Relaxed structures from a DFT study of the etch step (*O)3Si(OH) + H2O(g) → (*O)2Si(OH)2 + *OH (H2O breaking the Si-O back bond, with a neighbouring group of the surface as the proton's relay) on amorphous SiO2 with 1.4 free OH per nm²

They can include metastable forms, forms that only their symmetry keeps from distorting, and reference structures, such as a clean host or a free molecule. Many lattices were held, and may come from another functional. Learned potentials proposed many of the starting structures, and made any amorphous part.

A slab (10 H, 59 O and 29 Si atoms), relaxed in r2SCAN+rVV10 with the first 34 atoms held:
98
Lattice="12.0481 0 0 -0.1842 12.0409 0 0 0 25" pbc="T T F"
H 6.495 8.504 6
H 1.397 2.37 6.221
H 5.891 4.253 6.189
H 11.44 11.547 6.235
O 0.269 11.591 6.618
O 0.771 2.226 6.933
O 8.161 3.645 7.092
H 10.633 4.226 7.212
Si 6.606 3.958 7.436
Si 6.571 8.685 7.449
Si 0.771 0.764 7.654
O 7.192 10.182 7.744
H 2.94 4.14 7.884
Si 9.444 3.98 8.027
O 5.941 2.668 8.148
O 7.549 7.546 8.092
O 5.076 8.57 8.086
O 2.237 0.405 8.21
O 6.488 5.182 8.481
O 9.145 0.083 8.704
O 11.695 0.874 8.784
O 9.067 5.368 8.81
O 3.884 10.753 8.875
O 9.703 2.679 8.951
Si 7.654 6.183 8.968
Si 7.948 10.878 9.001
Si 3.326 0.06 9.347
Si 10.2 1.178 9.301
Si 4.285 9.267 9.312
O 8.806 9.659 9.647
O 2.968 8.441 9.835
O 6.863 11.426 10.101
O 5.329 9.28 10.562
O 2.308 11.819 10.685
Si 2.978 4.305 9.362
O 3.051 5.898 9.527
Si 5.337 2.506 9.63
O 4.48 1.145 9.651
O 4.341 3.707 10.005
O 1.751 3.671 10.235
O 7.359 6.416 10.54
O 6.602 2.61 10.631
Si 2.842 7.047 10.619
O 10.463 1.08 10.87
O 1.395 6.811 11.312
Si 9.117 9.504 11.281
O 9.158 3.234 11.563
O 4.1 7.117 11.66
O 10.536 10.13 11.747
Si 7.08 11.603 11.68
Si 7.73 2.49 11.754
Si 1.357 3.365 11.792
O 8.996 7.97 11.794
O 8.132 0.914 11.88
Si 10.462 2.301 11.927
O 11.796 3.185 11.872
Si 5.04 8.42 11.948
Si 7.706 6.991 12.006
O 7.96 10.318 12.087
Si 2.038 0.317 12.161
O 2.076 1.959 12.236
O 6.439 7.867 12.545
O 0.326 11.909 12.495
O 5.804 11.899 12.643
O 1.73 4.667 12.729
Si 1.214 6.239 12.838
O 4.314 9.408 12.986
Si 11.367 10.743 13.016
O 7.959 5.813 13.092
O 7.167 2.931 13.173
O 2.865 11.687 13.246
O 10.252 1.576 13.337
O 11.792 6.289 13.51
O 0.268 9.565 13.59
O 2.059 7.378 13.666
Si 3.642 10.471 14.004
O 10.264 11.31 14.15
Si 9.338 0.521 14.209
Si 6.277 0.043 14.275
O 7.711 11.69 14.33
Si 1.311 8.618 14.45
Si 7.455 2.607 14.738
Si 8.305 5.506 14.668
O 9.872 5.556 14.931
O 2.543 9.631 14.891
O 4.893 11.137 14.872
O 6.213 1.526 14.991
Si 11.299 6.55 15.088
O 8.787 1.761 15.198
O 7.605 4.14 15.283
H 6.838 7.135 15.313
O 10.057 7.913 15.28
O 7.716 6.803 15.526
H 9.094 7.724 15.477
O 0.344 7.873 15.499
H 10.407 8.747 15.622
O 11.944 5.613 16.269
H 11.449 4.796 16.38

A slab (10 H, 59 O and 29 Si atoms), relaxed in r2SCAN+rVV10 with the first 34 atoms held:
98
Lattice="12.0481 0 0 -0.1842 12.0409 0 0 0 25" pbc="T T F"
H 6.495 8.504 6
H 1.397 2.37 6.221
H 5.891 4.253 6.189
H 11.44 11.547 6.235
O 0.269 11.591 6.618
O 0.771 2.226 6.933
O 8.161 3.645 7.092
H 10.633 4.226 7.212
Si 6.606 3.958 7.436
Si 6.571 8.685 7.449
Si 0.771 0.764 7.654
O 7.192 10.182 7.744
H 2.94 4.14 7.884
Si 9.444 3.98 8.027
O 5.941 2.668 8.148
O 7.549 7.546 8.092
O 5.076 8.57 8.086
O 2.237 0.405 8.21
O 6.488 5.182 8.481
O 9.145 0.083 8.704
O 11.695 0.874 8.784
O 9.067 5.368 8.81
O 3.884 10.753 8.875
O 9.703 2.679 8.951
Si 7.654 6.183 8.968
Si 7.948 10.878 9.001
Si 3.326 0.06 9.347
Si 10.2 1.178 9.301
Si 4.285 9.267 9.312
O 8.806 9.659 9.647
O 2.968 8.441 9.835
O 6.863 11.426 10.101
O 5.329 9.28 10.562
O 2.308 11.819 10.685
Si 2.976 4.303 9.36
O 3.083 5.895 9.52
O 4.484 1.14 9.649
Si 5.336 2.506 9.632
O 4.328 3.695 10.006
O 1.745 3.687 10.242
O 7.351 6.343 10.559
Si 2.873 7.044 10.607
O 6.575 2.641 10.658
O 10.45 1.054 10.868
O 1.413 6.824 11.268
Si 9.127 9.501 11.268
O 9.151 3.234 11.536
O 9.006 7.94 11.638
O 4.106 7.121 11.672
O 10.547 10.128 11.733
Si 7.084 11.599 11.683
Si 7.722 2.499 11.759
O 11.771 3.151 11.848
Si 1.324 3.346 11.784
O 8.112 0.925 11.851
Si 10.432 2.278 11.914
Si 7.748 6.983 11.994
Si 5.067 8.415 11.952
O 7.97 10.312 12.082
Si 2.023 0.303 12.163
O 2.068 1.955 12.24
O 6.465 7.843 12.529
O 0.306 11.916 12.485
O 1.612 4.67 12.732
O 5.806 11.896 12.65
Si 1.122 6.243 12.756
O 4.336 9.385 13.014
Si 11.36 10.731 13.011
O 7.223 2.95 13.204
O 8.109 5.889 13.156
O 11.614 6.409 13.21
O 10.202 1.582 13.332
O 2.828 11.64 13.258
O 0.346 9.59 13.537
O 1.952 7.293 13.704
Si 3.637 10.445 14.02
O 9.914 8.357 14.115
Si 9.359 0.497 14.241
O 10.3 11.321 14.159
Si 6.289 0.057 14.281
O 7.722 11.7 14.303
Si 1.265 8.594 14.436
Si 10.898 7.134 14.502
Si 7.559 2.61 14.76
Si 8.349 5.632 14.761
H 9.495 8.815 14.885
O 2.54 9.548 14.905
O 4.876 11.165 14.873
O 6.277 1.549 15.004
O 9.912 5.967 15.151
O 8.843 1.716 15.269
O 7.845 4.144 15.284
H 6.515 6.751 15.4
O 0.119 7.81 15.371
O 7.452 6.715 15.613
H 8.079 8.318 16.248
O 8.562 9.165 16.289
H 8.994 9.181 17.148

A slab (10 H, 59 O and 29 Si atoms), relaxed in r2SCAN+rVV10 with the first 34 atoms held:
98
Lattice="12.0481 0 0 -0.1842 12.0409 0 0 0 25" pbc="T T F"
H 6.495 8.504 6
H 1.397 2.37 6.221
H 5.891 4.253 6.189
H 11.44 11.547 6.235
O 0.269 11.591 6.618
O 0.771 2.226 6.933
O 8.161 3.645 7.092
H 10.633 4.226 7.212
Si 6.606 3.958 7.436
Si 6.571 8.685 7.449
Si 0.771 0.764 7.654
O 7.192 10.182 7.744
H 2.94 4.14 7.884
Si 9.444 3.98 8.027
O 5.941 2.668 8.148
O 7.549 7.546 8.092
O 5.076 8.57 8.086
O 2.237 0.405 8.21
O 6.488 5.182 8.481
O 9.145 0.083 8.704
O 11.695 0.874 8.784
O 9.067 5.368 8.81
O 3.884 10.753 8.875
O 9.703 2.679 8.951
Si 7.654 6.183 8.968
Si 7.948 10.878 9.001
Si 3.326 0.06 9.347
Si 10.2 1.178 9.301
Si 4.285 9.267 9.312
O 8.806 9.659 9.647
O 2.968 8.441 9.835
O 6.863 11.426 10.101
O 5.329 9.28 10.562
O 2.308 11.819 10.685
Si 2.973 4.309 9.361
O 3.055 5.901 9.526
O 4.48 1.146 9.65
Si 5.334 2.51 9.632
O 4.331 3.705 10.003
O 1.744 3.689 10.244
O 7.352 6.406 10.539
O 6.583 2.637 10.648
Si 2.845 7.049 10.618
O 10.477 1.086 10.87
O 1.391 6.811 11.301
Si 9.117 9.505 11.285
O 9.155 3.248 11.531
Si 7.734 2.496 11.746
O 4.096 7.122 11.666
Si 7.087 11.611 11.678
O 8.14 0.923 11.829
Si 1.345 3.368 11.795
O 8.996 7.964 11.768
O 10.534 10.125 11.765
Si 10.449 2.312 11.916
O 11.786 3.196 11.878
Si 5.05 8.419 11.948
Si 7.716 6.984 12
O 7.955 10.317 12.086
Si 2.031 0.315 12.161
O 2.068 1.964 12.238
O 6.442 7.852 12.544
O 0.322 11.911 12.497
O 5.814 11.926 12.641
O 1.698 4.674 12.748
Si 1.192 6.253 12.824
O 4.333 9.414 12.989
Si 11.368 10.737 13.034
O 7.994 5.809 13.084
O 7.214 2.913 13.19
O 2.864 11.687 13.246
O 10.213 1.623 13.339
O 11.76 6.313 13.485
O 0.321 9.575 13.563
O 2.055 7.368 13.663
Si 3.66 10.481 14.001
Si 9.362 0.534 14.233
O 10.296 11.355 14.154
Si 6.293 0.066 14.271
O 7.728 11.722 14.304
Si 1.33 8.636 14.441
Si 8.263 5.562 14.69
Si 7.498 2.608 14.76
Si 11.081 6.874 14.904
O 10.087 8.177 14.863
O 2.575 9.623 14.898
O 4.905 11.161 14.866
O 6.239 1.542 15.009
O 9.836 5.666 15.006
H 9.145 8.006 14.99
H 6.691 7.103 15.142
O 8.818 1.755 15.257
O 7.649 4.143 15.292
O 7.541 6.805 15.479
O 0.378 7.853 15.489
H 11.441 4.875 16.307
O 11.727 5.799 16.334
H 0.615 5.931 16.532

A slab (10 H, 59 O and 29 Si atoms), relaxed in r2SCAN+rVV10 with the first 34 atoms held:
98
Lattice="12.0481 0 0 -0.1842 12.0409 0 0 0 25" pbc="T T F"
H 6.495 8.504 6
H 1.397 2.37 6.221
H 5.891 4.253 6.189
H 11.44 11.547 6.235
O 0.269 11.591 6.618
O 0.771 2.226 6.933
O 8.161 3.645 7.092
H 10.633 4.226 7.212
Si 6.606 3.958 7.436
Si 6.571 8.685 7.449
Si 0.771 0.764 7.654
O 7.192 10.182 7.744
H 2.94 4.14 7.884
Si 9.444 3.98 8.027
O 5.941 2.668 8.148
O 7.549 7.546 8.092
O 5.076 8.57 8.086
O 2.237 0.405 8.21
O 6.488 5.182 8.481
O 9.145 0.083 8.704
O 11.695 0.874 8.784
O 9.067 5.368 8.81
O 3.884 10.753 8.875
O 9.703 2.679 8.951
Si 7.654 6.183 8.968
Si 7.948 10.878 9.001
Si 3.326 0.06 9.347
Si 10.2 1.178 9.301
Si 4.285 9.267 9.312
O 8.806 9.659 9.647
O 2.968 8.441 9.835
O 6.863 11.426 10.101
O 5.329 9.28 10.562
O 2.308 11.819 10.685
Si 2.969 4.306 9.363
O 3.024 5.9 9.523
O 4.475 1.148 9.648
Si 5.331 2.508 9.628
O 4.335 3.711 10.002
O 1.743 3.682 10.245
O 7.33 6.414 10.537
O 6.594 2.599 10.628
Si 2.839 7.048 10.619
O 10.472 1.105 10.876
O 1.402 6.828 11.346
Si 9.124 9.473 11.286
O 9.137 3.241 11.55
O 4.106 7.103 11.647
Si 7.724 2.474 11.746
Si 7.097 11.584 11.675
Si 1.346 3.381 11.803
O 8.969 7.934 11.784
O 10.55 10.076 11.775
O 8.137 0.902 11.876
Si 10.451 2.329 11.935
O 11.783 3.221 11.888
Si 5.025 8.422 11.937
Si 7.657 6.988 12.011
O 7.977 10.305 12.082
Si 2.037 0.323 12.16
O 2.052 1.967 12.239
O 6.422 7.905 12.548
O 0.341 11.877 12.505
O 5.81 11.85 12.627
O 1.741 4.682 12.746
Si 1.268 6.266 12.878
O 4.252 9.413 12.934
Si 11.367 10.721 13.041
O 7.782 5.79 13.1
O 7.148 2.896 13.166
O 2.9 11.734 13.243
O 10.233 1.624 13.355
O 11.89 6.33 13.646
O 0.301 9.555 13.62
O 2.126 7.426 13.678
Si 3.677 10.503 13.972
O 10.273 11.349 14.134
Si 9.334 0.54 14.206
O 7.728 11.678 14.314
Si 6.11 12.015 14.252
Si 1.42 8.699 14.456
O 9.6 4.846 14.605
Si 8.051 5.293 14.632
Si 7.327 2.537 14.739
O 2.608 9.709 14.914
O 4.943 11.059 14.862
O 6.128 1.439 14.961
O 10.107 7.803 14.97
Si 11.448 6.935 15.119
O 8.712 1.772 15.192
O 7.202 4.049 15.323
H 9.266 7.498 15.349
H 10.019 4.502 15.403
O 7.801 6.567 15.635
H 6.965 7.039 15.577
O 0.581 7.971 15.633
O 11.405 5.75 16.251
H -0.033 5.882 16.981

A slab (10 H, 59 O and 29 Si atoms), relaxed in r2SCAN+rVV10 with the first 34 atoms held:
98
Lattice="12.0481 0 0 -0.1842 12.0409 0 0 0 25" pbc="T T F"
H 6.495 8.504 6
H 1.397 2.37 6.221
H 5.891 4.253 6.189
H 11.44 11.547 6.235
O 0.269 11.591 6.618
O 0.771 2.226 6.933
O 8.161 3.645 7.092
H 10.633 4.226 7.212
Si 6.606 3.958 7.436
Si 6.571 8.685 7.449
Si 0.771 0.764 7.654
O 7.192 10.182 7.744
H 2.94 4.14 7.884
Si 9.444 3.98 8.027
O 5.941 2.668 8.148
O 7.549 7.546 8.092
O 5.076 8.57 8.086
O 2.237 0.405 8.21
O 6.488 5.182 8.481
O 9.145 0.083 8.704
O 11.695 0.874 8.784
O 9.067 5.368 8.81
O 3.884 10.753 8.875
O 9.703 2.679 8.951
Si 7.654 6.183 8.968
Si 7.948 10.878 9.001
Si 3.326 0.06 9.347
Si 10.2 1.178 9.301
Si 4.285 9.267 9.312
O 8.806 9.659 9.647
O 2.968 8.441 9.835
O 6.863 11.426 10.101
O 5.329 9.28 10.562
O 2.308 11.819 10.685
Si 3.072 4.283 9.359
O 3.148 5.877 9.516
O 4.479 1.134 9.641
Si 5.381 2.454 9.633
O 4.437 3.691 10.033
O 1.845 3.615 10.195
O 7.359 6.397 10.546
O 6.7 2.353 10.575
Si 2.87 7.028 10.59
O 10.38 1.059 10.878
O 1.397 6.753 11.213
Si 9.112 9.477 11.255
O 9.144 3.203 11.588
O 10.551 10.101 11.614
O 11.815 3.185 11.712
Si 1.383 3.319 11.731
O 4.085 7.112 11.67
O 9.004 7.951 11.748
Si 7.045 11.562 11.705
Si 7.721 2.482 11.793
Si 10.493 2.305 11.916
Si 7.705 7.001 12.014
Si 5.025 8.418 11.957
Si 1.985 0.282 12.149
O 7.966 10.305 12.08
O 8.156 0.87 12.196
O 2.053 1.921 12.239
O 0.261 11.899 12.421
O 6.439 7.895 12.515
O 5.734 11.871 12.6
O 1.752 4.621 12.661
Si 1.147 6.153 12.708
Si 11.26 10.764 12.92
O 4.244 9.374 12.992
O 6.975 3.069 13.059
O 8.003 5.872 13.125
O 10.363 1.639 13.348
O 11.67 6.083 13.263
O 2.743 11.612 13.258
O 1.841 7.323 13.624
O 0.106 9.595 13.598
Si 9.152 0.58 13.915
O 10.046 11.334 13.89
Si 3.515 10.396 14.016
Si 6.154 0.036 14.264
Si 1.086 8.565 14.389
O 7.564 11.635 14.383
Si 7.303 2.702 14.62
H 8.168 9.829 14.6
Si 8.154 5.686 14.756
O 8.508 8.948 14.838
O 6.079 1.579 14.861
O 8.627 1.816 14.904
Si 11.334 6.274 14.873
O 2.372 9.523 14.851
O 4.753 11.137 14.85
O 9.745 5.999 15.07
O 7.613 4.183 15.224
O -0.034 7.736 15.303
H 9.338 9.123 15.295
H 7.528 7.631 15.48
O 7.238 6.701 15.593
O 0.109 5.201 15.768
H 11.772 4.327 15.872

A slab (10 H, 59 O and 29 Si atoms), relaxed in r2SCAN+rVV10 with the first 34 atoms held:
98
Lattice="12.0481 0 0 -0.1842 12.0409 0 0 0 25" pbc="T T F"
H 6.495 8.504 6
H 1.397 2.37 6.221
H 5.891 4.253 6.189
H 11.44 11.547 6.235
O 0.269 11.591 6.618
O 0.771 2.226 6.933
O 8.161 3.645 7.092
H 10.633 4.226 7.212
Si 6.606 3.958 7.436
Si 6.571 8.685 7.449
Si 0.771 0.764 7.654
O 7.192 10.182 7.744
H 2.94 4.14 7.884
Si 9.444 3.98 8.027
O 5.941 2.668 8.148
O 7.549 7.546 8.092
O 5.076 8.57 8.086
O 2.237 0.405 8.21
O 6.488 5.182 8.481
O 9.145 0.083 8.704
O 11.695 0.874 8.784
O 9.067 5.368 8.81
O 3.884 10.753 8.875
O 9.703 2.679 8.951
Si 7.654 6.183 8.968
Si 7.948 10.878 9.001
Si 3.326 0.06 9.347
Si 10.2 1.178 9.301
Si 4.285 9.267 9.312
O 8.806 9.659 9.647
O 2.968 8.441 9.835
O 6.863 11.426 10.101
O 5.329 9.28 10.562
O 2.308 11.819 10.685
Si 2.998 4.293 9.354
O 3.084 5.886 9.517
Si 5.347 2.497 9.634
O 4.484 1.139 9.65
O 4.355 3.699 10.011
O 1.767 3.632 10.2
O 6.613 2.591 10.633
O 7.385 6.389 10.557
Si 2.863 7.037 10.601
O 10.45 1.072 10.871
O 1.405 6.789 11.264
Si 9.11 9.511 11.273
O 9.165 3.238 11.547
O 4.1 7.116 11.663
O 10.523 10.158 11.713
Si 7.068 11.616 11.684
Si 7.734 2.507 11.768
O 11.815 3.17 11.841
Si 1.378 3.323 11.757
O 9.015 7.978 11.764
O 8.127 0.923 11.922
Si 10.468 2.305 11.914
Si 7.744 6.988 12.019
Si 5.043 8.417 11.951
O 7.947 10.324 12.085
Si 2.023 0.29 12.162
O 2.088 1.93 12.233
O 6.463 7.886 12.514
O 0.303 11.91 12.489
O 5.785 11.911 12.64
O 1.786 4.627 12.671
Si 1.198 6.164 12.755
O 4.32 9.381 13.018
Si 11.327 10.755 13
O 7.179 2.986 13.176
O 8.045 5.897 13.17
O 10.259 1.615 13.34
O 11.732 6.109 13.334
O 2.816 11.628 13.253
O 0.208 9.561 13.568
O 1.934 7.312 13.669
H 7.357 8.931 13.977
Si 3.596 10.424 14.027
O 10.218 11.33 14.109
Si 9.319 0.548 14.184
Si 6.237 0.08 14.278
O 7.68 11.708 14.332
Si 1.184 8.569 14.416
Si 7.5 2.659 14.74
O 7.958 8.94 14.735
Si 8.231 5.693 14.804
H 8.19 9.873 14.829
Si 11.396 6.33 14.94
O 2.457 9.55 14.866
O 4.841 11.166 14.864
O 6.23 1.576 14.973
O 9.799 6.089 15.109
O 8.796 1.756 15.2
O 7.812 4.158 15.283
O 0.075 7.769 15.355
H 7.424 7.562 15.606
O 7.239 6.603 15.67
O 0.13 5.238 15.852
H 11.741 4.396 16.001

A slab (10 H, 59 O and 29 Si atoms), relaxed in r2SCAN+rVV10 with the first 34 atoms held:
98
Lattice="12.0481 0 0 -0.1842 12.0409 0 0 0 25" pbc="T T F"
H 6.495 8.504 6
H 1.397 2.37 6.221
H 5.891 4.253 6.189
H 11.44 11.547 6.235
O 0.269 11.591 6.618
O 0.771 2.226 6.933
O 8.161 3.645 7.092
H 10.633 4.226 7.212
Si 6.606 3.958 7.436
Si 6.571 8.685 7.449
Si 0.771 0.764 7.654
O 7.192 10.182 7.744
H 2.94 4.14 7.884
Si 9.444 3.98 8.027
O 5.941 2.668 8.148
O 7.549 7.546 8.092
O 5.076 8.57 8.086
O 2.237 0.405 8.21
O 6.488 5.182 8.481
O 9.145 0.083 8.704
O 11.695 0.874 8.784
O 9.067 5.368 8.81
O 3.884 10.753 8.875
O 9.703 2.679 8.951
Si 7.654 6.183 8.968
Si 7.948 10.878 9.001
Si 3.326 0.06 9.347
Si 10.2 1.178 9.301
Si 4.285 9.267 9.312
O 8.806 9.659 9.647
O 2.968 8.441 9.835
O 6.863 11.426 10.101
O 5.329 9.28 10.562
O 2.308 11.819 10.685
Si 3.068 4.284 9.359
O 3.144 5.878 9.514
O 4.478 1.135 9.641
Si 5.378 2.456 9.632
O 4.434 3.693 10.032
O 1.842 3.616 10.197
O 6.694 2.362 10.576
O 7.353 6.382 10.551
Si 2.866 7.028 10.589
O 10.382 1.059 10.878
O 1.393 6.754 11.213
Si 9.12 9.471 11.253
O 9.144 3.205 11.585
O 10.56 10.086 11.616
O 11.812 3.186 11.715
Si 1.381 3.32 11.733
O 4.083 7.111 11.669
O 9.007 7.937 11.714
Si 7.053 11.556 11.704
Si 7.724 2.477 11.787
Si 10.492 2.304 11.916
Si 7.706 7.008 12.011
Si 5.022 8.418 11.953
O 7.975 10.3 12.075
Si 1.983 0.28 12.151
O 8.154 0.871 12.184
O 2.05 1.921 12.242
O 0.261 11.892 12.424
O 6.433 7.888 12.515
O 5.739 11.86 12.6
O 1.746 4.623 12.664
Si 1.146 6.159 12.711
Si 11.266 10.748 12.926
O 4.243 9.372 12.989
O 6.988 3.066 13.062
O 7.99 5.886 13.144
O 11.67 6.098 13.272
O 2.748 11.615 13.26
O 10.356 1.646 13.351
O 1.857 7.322 13.621
O 0.132 9.588 13.589
Si 9.161 0.571 13.926
O 10.053 11.335 13.88
Si 3.519 10.397 14.014
Si 6.167 0.021 14.26
Si 1.099 8.563 14.395
O 7.575 11.642 14.378
H 8.548 9.717 14.501
Si 7.308 2.679 14.617
O 8.823 8.801 14.64
Si 8.193 5.653 14.748
O 6.08 1.569 14.861
O 8.637 1.813 14.92
Si 11.346 6.292 14.885
O 2.388 9.521 14.858
O 4.762 11.129 14.851
O 9.758 5.962 15.083
O 7.597 4.171 15.229
H 8.15 8.424 15.22
O 0.008 7.727 15.324
O 7.326 6.707 15.638
H 11.784 4.32 15.834
O 0.117 5.2 15.768
H 6.534 6.365 16.057

A slab (10 H, 59 O and 29 Si atoms), relaxed in r2SCAN+rVV10 with the first 34 atoms held:
98
Lattice="12.0481 0 0 -0.1842 12.0409 0 0 0 25" pbc="T T F"
H 6.495 8.504 6
H 1.397 2.37 6.221
H 5.891 4.253 6.189
H 11.44 11.547 6.235
O 0.269 11.591 6.618
O 0.771 2.226 6.933
O 8.161 3.645 7.092
H 10.633 4.226 7.212
Si 6.606 3.958 7.436
Si 6.571 8.685 7.449
Si 0.771 0.764 7.654
O 7.192 10.182 7.744
H 2.94 4.14 7.884
Si 9.444 3.98 8.027
O 5.941 2.668 8.148
O 7.549 7.546 8.092
O 5.076 8.57 8.086
O 2.237 0.405 8.21
O 6.488 5.182 8.481
O 9.145 0.083 8.704
O 11.695 0.874 8.784
O 9.067 5.368 8.81
O 3.884 10.753 8.875
O 9.703 2.679 8.951
Si 7.654 6.183 8.968
Si 7.948 10.878 9.001
Si 3.326 0.06 9.347
Si 10.2 1.178 9.301
Si 4.285 9.267 9.312
O 8.806 9.659 9.647
O 2.968 8.441 9.835
O 6.863 11.426 10.101
O 5.329 9.28 10.562
O 2.308 11.819 10.685
Si 3.056 4.283 9.359
O 3.134 5.878 9.516
O 4.48 1.135 9.642
Si 5.374 2.462 9.632
O 4.42 3.693 10.029
O 1.827 3.616 10.196
O 7.364 6.404 10.546
O 6.689 2.401 10.578
Si 2.868 7.029 10.59
O 10.395 1.06 10.876
O 1.4 6.761 11.228
Si 9.111 9.491 11.261
O 9.154 3.204 11.591
O 10.551 10.104 11.631
Si 1.386 3.317 11.739
O 4.086 7.114 11.668
Si 7.048 11.573 11.704
Si 7.727 2.48 11.786
O 11.818 3.176 11.753
O 8.996 7.966 11.78
Si 10.491 2.293 11.928
Si 7.699 7.008 12.011
Si 5.022 8.424 11.955
O 8.144 0.88 12.145
O 7.962 10.309 12.08
Si 1.99 0.282 12.152
O 2.065 1.921 12.239
O 0.267 11.899 12.434
O 6.427 7.884 12.526
O 5.735 11.872 12.604
O 1.777 4.62 12.661
Si 1.177 6.153 12.724
Si 11.272 10.758 12.939
O 4.251 9.376 12.997
O 7.008 3.067 13.072
O 7.986 5.877 13.131
O 11.711 6.081 13.3
O 2.754 11.618 13.259
O 10.347 1.613 13.353
O 1.884 7.32 13.636
O 0.142 9.582 13.578
O 10.074 11.313 13.931
Si 9.173 0.552 13.979
Si 3.533 10.41 14.018
Si 6.174 0.042 14.262
Si 1.12 8.568 14.389
O 7.579 11.665 14.371
Si 7.327 2.691 14.629
Si 8.217 5.662 14.739
O 6.092 1.586 14.87
O 8.655 1.822 14.95
Si 11.38 6.276 14.912
O 2.399 9.53 14.859
O 4.769 11.146 14.854
O 9.789 5.95 15.039
O 7.608 4.195 15.227
O 0.011 7.745 15.317
O 7.466 6.81 15.611
H 6.513 6.767 15.715
O 0.151 5.21 15.812
H 11.775 4.371 16.008
H 8.954 7.778 16.878
H 10.329 8.448 16.897
O 9.758 7.864 17.406

A slab (10 H, 59 O and 29 Si atoms), relaxed in r2SCAN+rVV10 with the first 34 atoms held:
98
Lattice="12.0481 0 0 -0.1842 12.0409 0 0 0 25" pbc="T T F"
H 6.495 8.504 6
H 1.397 2.37 6.221
H 5.891 4.253 6.189
H 11.44 11.547 6.235
O 0.269 11.591 6.618
O 0.771 2.226 6.933
O 8.161 3.645 7.092
H 10.633 4.226 7.212
Si 6.606 3.958 7.436
Si 6.571 8.685 7.449
Si 0.771 0.764 7.654
O 7.192 10.182 7.744
H 2.94 4.14 7.884
Si 9.444 3.98 8.027
O 5.941 2.668 8.148
O 7.549 7.546 8.092
O 5.076 8.57 8.086
O 2.237 0.405 8.21
O 6.488 5.182 8.481
O 9.145 0.083 8.704
O 11.695 0.874 8.784
O 9.067 5.368 8.81
O 3.884 10.753 8.875
O 9.703 2.679 8.951
Si 7.654 6.183 8.968
Si 7.948 10.878 9.001
Si 3.326 0.06 9.347
Si 10.2 1.178 9.301
Si 4.285 9.267 9.312
O 8.806 9.659 9.647
O 2.968 8.441 9.835
O 6.863 11.426 10.101
O 5.329 9.28 10.562
O 2.308 11.819 10.685
Si 2.967 4.303 9.362
O 3.033 5.898 9.53
O 4.478 1.148 9.647
Si 5.334 2.511 9.633
O 4.332 3.711 10.001
O 1.739 3.675 10.237
O 7.367 6.419 10.546
O 6.588 2.631 10.642
Si 2.838 7.048 10.62
O 10.46 1.084 10.872
O 1.399 6.829 11.334
Si 9.113 9.499 11.281
O 9.143 3.239 11.554
O 4.097 7.113 11.663
Si 7.082 11.602 11.679
Si 7.717 2.494 11.767
Si 1.342 3.363 11.794
O 8.976 7.957 11.831
O 10.542 10.08 11.773
O 8.117 0.919 11.862
Si 10.443 2.306 11.931
O 11.781 3.192 11.874
Si 5.017 8.438 11.94
Si 7.66 6.978 12.032
O 7.963 10.313 12.077
Si 2.035 0.317 12.162
O 2.063 1.96 12.232
O 6.41 7.892 12.541
O 0.325 11.9 12.482
O 5.801 11.858 12.637
O 1.724 4.668 12.73
Si 1.233 6.239 12.853
O 4.252 9.41 12.954
Si 11.373 10.738 13.03
O 7.166 2.919 13.194
O 7.862 5.849 13.179
O 10.223 1.595 13.343
O 2.866 11.703 13.255
O 11.806 6.291 13.528
H 9.774 7.941 13.544
O 0.322 9.564 13.558
O 2.069 7.374 13.702
H 5.175 6.327 14.039
Si 3.654 10.488 14.002
O 10.287 11.332 14.141
Si 9.344 0.521 14.23
O 7.73 11.668 14.302
Si 6.11 12.03 14.268
Si 1.367 8.668 14.449
O 9.946 7.893 14.498
O 5.569 5.626 14.563
Si 7.179 5.526 14.68
Si 7.397 2.554 14.768
Si 11.245 6.991 14.922
O 2.576 9.657 14.917
O 4.918 11.084 14.867
O 6.18 1.455 14.978
O 8.755 1.742 15.216
H 8.445 7.244 15.331
O 7.408 4.047 15.375
O 0.39 7.946 15.532
O 7.904 6.533 15.721
O 10.829 5.909 16.03
H 9.884 5.793 16.203
